When Ra2PdO3 (radium palladium oxide) [Immm] is calculated with PBEsol, the density of states within about 0.4 eV of the Fermi level is 0.212 states/eV per atom.
When Pb6SeS3Te2 [C2] is calculated with HSE06, the density is 7.796 g/cm³, the mean distance to the nearest neighbour is 3.005 Å, the lattice constant a is 7.604 Å, the lattice constant b is 13.12 Å, the lattice constant c is 7.607 Å and the β of the conventional cell is 110.1 °.
We ran r2SCAN+SOC on intermetallic YbIr(110) surface [Pm-3m] (13.9 Å thin film) and found that its computed band gap is 0.0 eV.
When Mg substituting for In in LaPd9In2 [P4/mmm] (1 in 4) is calculated with TM (remark: doubtful: it includes the strain energy of another functional's geometry), the substitution energy is 0.3 eV.
When AuBi2As [R3m] is calculated with r2SCAN+SOC (remark: doubtful: it includes the strain energy of another functional's geometry), the formation energy is 0.2 eV per atom.
We ran optB88-vdW on Y7Pt2Se2 (yttrium platinum selenide) [Imm2] and found that its density of states within about 0.4 eV of the Fermi level is 0.837 states/eV per atom.
When ferric vanadate-IV(001) surface (4.8 Å thin film) is calculated with PBEsol+U (remark: not the ground state), the largest spin moment on one atom is 4.141 μB.
When a (001)-oriented surface of TiGe (titanium germanide) [Cmcm] (12.8 Å thin film) is calculated with r2SCAN, the surface energy is 1.5 J/m².